Task: estimate the r2SCAN meta-GGA result for Al(SeO$_4$)F (space group C2/c) (at 600 K).
Answer: cubic anharmonicity of the forces at classical thermal amplitudes as a percentage of the harmonic term 20, Γ$_{4ph}$ as a percentage of Γ$_{total}$ for heat-carrying phonons 25 and Wigner coherence term as a percentage of total κ$_L$ 22

Task: estimate the r2SCAN+rVV10 result for HgCdTe$_2$ (space group Pmn2$_1$) (at 300 K).
Answer: cubic anharmonicity of the forces at classical thermal amplitudes as a percentage of the harmonic term 27, Γ$_{4ph}$ as a percentage of Γ$_{total}$ for heat-carrying phonons 42 and Wigner coherence term as a percentage of total κ$_L$ 12

Q: What does r2SCAN+U give for Ba$_2$Fe$_2$Ti$_4$O$_{13}$ (space group C2/m) (at 300 K)?
A: The cubic anharmonicity of the forces at classical thermal amplitudes as a percentage of the harmonic term is 14, the Γ$_{4ph}$ as a percentage of Γ$_{total}$ for heat-carrying phonons is 6 and the Wigner coherence term as a percentage of total κ$_L$ is 17.

Q: What does r2SCAN meta-GGA give for HfRuTe (space group F-43m) (at 300 K)?
A: The cubic anharmonicity of the forces at classical thermal amplitudes as a percentage of the harmonic term is 13, the Γ$_{4ph}$ as a percentage of Γ$_{total}$ for heat-carrying phonons is 3 and the Wigner coherence term as a percentage of total κ$_L$ is 0.00.

Task: estimate the r2SCAN+rVV10 result for BaTm$_2$Se$_4$ (space group Pnma) (at 300 K).
Answer: cubic anharmonicity of the forces at classical thermal amplitudes as a percentage of the harmonic term 18, Γ$_{4ph}$ as a percentage of Γ$_{total}$ for heat-carrying phonons 5 and Wigner coherence term as a percentage of total κ$_L$ 6

Q: What does r2SCAN meta-GGA give for Mn2Ge (space group P63/mmc) (at 600 K)?
A: The cubic anharmonicity of the forces at classical thermal amplitudes as a percentage of the harmonic term is 27, the Γ$_{4ph}$ as a percentage of Γ$_{total}$ for heat-carrying phonons is 15 and the Wigner coherence term as a percentage of total κ$_L$ is 11.

Q: What does r2SCAN meta-GGA give for InAlWO6 (space group P-31c) (at 600 K)?
A: The cubic anharmonicity of the forces at classical thermal amplitudes as a percentage of the harmonic term is 19, the Γ$_{4ph}$ as a percentage of Γ$_{total}$ for heat-carrying phonons is 7 and the Wigner coherence term as a percentage of total κ$_L$ is 15.

Task: estimate the r2SCAN+rVV10 result for ZrSe2S (space group P21/m) (at 600 K).
Answer: cubic anharmonicity of the forces at classical thermal amplitudes as a percentage of the harmonic term 24, Γ$_{4ph}$ as a percentage of Γ$_{total}$ for heat-carrying phonons 13 and Wigner coherence term as a percentage of total κ$_L$ 4

Task: estimate the r2SCAN meta-GGA result for SrPtRuO$_6$ (space group P312) (at 300 K).
Answer: cubic anharmonicity of the forces at classical thermal amplitudes as a percentage of the harmonic term 16, Γ$_{4ph}$ as a percentage of Γ$_{total}$ for heat-carrying phonons 6 and Wigner coherence term as a percentage of total κ$_L$ 4

Q: What does r2SCAN meta-GGA give for SrGe$_2$P$_2$ (space group P4$_2$mc) (at 600 K)?
A: The cubic anharmonicity of the forces at classical thermal amplitudes as a percentage of the harmonic term is 26, the Γ$_{4ph}$ as a percentage of Γ$_{total}$ for heat-carrying phonons is 24 and the Wigner coherence term as a percentage of total κ$_L$ is 33.

Q: What does r2SCAN meta-GGA give for MnCrVSe$_4$ (space group Cm) (at 600 K)?
A: The cubic anharmonicity of the forces at classical thermal amplitudes as a percentage of the harmonic term is 27, the Γ$_{4ph}$ as a percentage of Γ$_{total}$ for heat-carrying phonons is 10 and the Wigner coherence term as a percentage of total κ$_L$ is 12.

Q: What does r2SCAN meta-GGA give for orthorhombic BiTaO$_4$ (at 600 K)?
A: The cubic anharmonicity of the forces at classical thermal amplitudes as a percentage of the harmonic term is 19, the Γ$_{4ph}$ as a percentage of Γ$_{total}$ for heat-carrying phonons is 18 and the Wigner coherence term as a percentage of total κ$_L$ is 37.

Task: estimate the r2SCAN meta-GGA result for ErVO4 (space group I41/amd) (at 600 K).
Answer: cubic anharmonicity of the forces at classical thermal amplitudes as a percentage of the harmonic term 19, Γ$_{4ph}$ as a percentage of Γ$_{total}$ for heat-carrying phonons 12 and Wigner coherence term as a percentage of total κ$_L$ 12

Task: estimate the r2SCAN+rVV10 result for Rb$_3$Ru$_2$Cl$_9$ (space group P6$_3$/mmc) (at 300 K).
Answer: cubic anharmonicity of the forces at classical thermal amplitudes as a percentage of the harmonic term 20, Γ$_{4ph}$ as a percentage of Γ$_{total}$ for heat-carrying phonons 17 and Wigner coherence term as a percentage of total κ$_L$ 21

Task: estimate the r2SCAN meta-GGA result for Na2LiGaAs2 (space group Cmce) (at 300 K).
Answer: cubic anharmonicity of the forces at classical thermal amplitudes as a percentage of the harmonic term 24, Γ$_{4ph}$ as a percentage of Γ$_{total}$ for heat-carrying phonons 11 and Wigner coherence term as a percentage of total κ$_L$ 9

Q: What does r2SCAN+U give for CrMoSiO$_6$ (space group P4$_2$nm) (at 300 K)?
A: The cubic anharmonicity of the forces at classical thermal amplitudes as a percentage of the harmonic term is 12, the Γ$_{4ph}$ as a percentage of Γ$_{total}$ for heat-carrying phonons is 2 and the Wigner coherence term as a percentage of total κ$_L$ is 1.

Task: estimate the r2SCAN meta-GGA result for Zn$_3$MnSe$_4$ (space group P-43m) (at 600 K).
Answer: cubic anharmonicity of the forces at classical thermal amplitudes as a percentage of the harmonic term 30, Γ$_{4ph}$ as a percentage of Γ$_{total}$ for heat-carrying phonons 27 and Wigner coherence term as a percentage of total κ$_L$ 4

Task: estimate the r2SCAN+rVV10 result for Ca$_5$In$_2$Sb$_6$ (space group Pbam) (at 300 K).
Answer: cubic anharmonicity of the forces at classical thermal amplitudes as a percentage of the harmonic term 21, Γ$_{4ph}$ as a percentage of Γ$_{total}$ for heat-carrying phonons 9 and Wigner coherence term as a percentage of total κ$_L$ 12

Q: What does r2SCAN+rVV10 give for chalcopyrite InGaAs$_2$ (at 300 K)?
A: The cubic anharmonicity of the forces at classical thermal amplitudes as a percentage of the harmonic term is 17, the Γ$_{4ph}$ as a percentage of Γ$_{total}$ for heat-carrying phonons is 10 and the Wigner coherence term as a percentage of total κ$_L$ is 1.

Task: estimate the r2SCAN+rVV10 result for AsP$_5$ (space group Cm) (at 300 K).
Answer: cubic anharmonicity of the forces at classical thermal amplitudes as a percentage of the harmonic term 14, Γ$_{4ph}$ as a percentage of Γ$_{total}$ for heat-carrying phonons 8 and Wigner coherence term as a percentage of total κ$_L$ 0.00

Q: What does r2SCAN+U give for ZnCoAl$_4$O$_8$ (space group F-43m) (at 300 K)?
A: The cubic anharmonicity of the forces at classical thermal amplitudes as a percentage of the harmonic term is 13, the Γ$_{4ph}$ as a percentage of Γ$_{total}$ for heat-carrying phonons is 3 and the Wigner coherence term as a percentage of total κ$_L$ is 3.

Q: What does r2SCAN+rVV10 give for MnSn$_4$Te$_5$ (space group I4) (at 300 K)?
A: The cubic anharmonicity of the forces at classical thermal amplitudes as a percentage of the harmonic term is 25, the Γ$_{4ph}$ as a percentage of Γ$_{total}$ for heat-carrying phonons is 21 and the Wigner coherence term as a percentage of total κ$_L$ is 28.

Q: What does r2SCAN meta-GGA give for GdF$_3$ (space group Pnma) (at 600 K)?
A: The cubic anharmonicity of the forces at classical thermal amplitudes as a percentage of the harmonic term is 22, the Γ$_{4ph}$ as a percentage of Γ$_{total}$ for heat-carrying phonons is 9 and the Wigner coherence term as a percentage of total κ$_L$ is 24.

Task: estimate the r2SCAN+rVV10 result for TiOF$_2$ (space group C222$_1$) (at 600 K).
Answer: cubic anharmonicity of the forces at classical thermal amplitudes as a percentage of the harmonic term 22, Γ$_{4ph}$ as a percentage of Γ$_{total}$ for heat-carrying phonons 16 and Wigner coherence term as a percentage of total κ$_L$ 32